Simulation summary

reactant-side complex (gas-phase protolysis, Al(C2H5)(CH3O)2 + CH3OH → Al(CH3O)3 + C2H6), singlet state by ωB97X-D3(BJ) -> Al–C separation for the bond that undergoes scission in the reaction 1.95 Å, MBO(Al–C) for the bond broken during the reaction 1.04, H–O separation for the bond that undergoes scission in the reaction 0.97 Å, MBO(H–O) for the bond broken during the reaction 0.91, Al-O internuclear distance for the bond formed in going from reactants to products 1.97 Å, Mayer bond order of the Al–O bond formed in the reaction 0.50